First-principles data

- *CCHCHCO → *CCHCHC + *O over Rh(111): rev-vdW-DF2 C-O distance in the transition state (breaking bond) 1.89 Å, magnitude of the transition state's imaginary frequency (rigid slab) 489 cm-1, net Bader charge on the adsorbate in the transition state -1.01 e, zero-point correction to the forward barrier -0.07 eV
- CO* → C* + O* on C-precovered Mo(110) (8.9 C atoms/nm²), in-plane cell area 1.12 nm²: rev-vdW-DF2 (remark: the layer has a lower arrangement that the search missed; the surface itself rearranges; the layer rearranges into a higher form than its reference, and a lower one may exist; may include a further rebuilding of the surface) C-O distance in the transition state (breaking bond) 1.82 Å, magnitude of the transition state's imaginary frequency (rigid slab) 476 cm-1, net Bader charge on the adsorbate in the transition state -1.64 e, zero-point correction to the forward barrier -0.03 eV
- the reaction CH3C(C)OH* → CH3CC* + OH* on Ru(0001): rev-vdW-DF2 C-O distance in the transition state (breaking bond) 2.10 Å, magnitude of the transition state's imaginary frequency (rigid slab) 297 cm-1, net Bader charge on the adsorbate in the transition state -0.81 e, zero-point correction to the forward barrier -0.09 eV
- *CH3CO → *CH3C + *O over Cu(111): rev-vdW-DF2 C-O distance in the transition state (breaking bond) 2.00 Å, magnitude of the transition state's imaginary frequency (rigid slab) 377 cm-1, net Bader charge on the adsorbate in the transition state -1.05 e, zero-point correction to the forward barrier -0.06 eV
- *CH2CO → *CH2C + *O over Ir(111): rev-vdW-DF2 C-O distance in the transition state (breaking bond) 1.86 Å, magnitude of the transition state's imaginary frequency (rigid slab) 473 cm-1, net Bader charge on the adsorbate in the transition state -0.79 e, zero-point correction to the forward barrier -0.06 eV